DFT results

Formula & Symmetry & Functional & Shear modulus [GPa] & Young's modulus [GPa] \\
\hline
Hf2Ir5InB2 & P4/mbm & r2SCAN & 125 & 324 \\
AlSi2As & P3m1 & r2SCAN & 51 & 127 \\
palladium dioxide (PdO$_2$) & #227 & r2SCAN & 47 & 120 \\
Si2Te3 & P-31m & r2SCAN+D4 & 14 & 37 \\
BaLa$_2$Hf(BO$_3$)$_4$ & #2 & r2SCAN & 38 & 102 \\
barium bismuthate (BaBiO$_3$) & #221 & r2SCAN+rVV10 & 66 & 170 \\
silver selenide (Ag$_2$Se) & #214 & r2SCAN & 13 & 36 \\
Cs$_3$Ag$_2$ & #12 & PBEsol & 3 & 7 \\
LiPrZn$_2$Al$_2$ & #65 & r2SCAN & 47 & 115 \\
Cs2HgSnTe4 & Fddd & r2SCAN+rVV10 & 5 & 14 \\
perovskite potassium copper fluoride & #140 & r2SCAN & 31 & 81 \\
Cu$_5$Sn & #216 & r2SCAN & 35 & 95 \\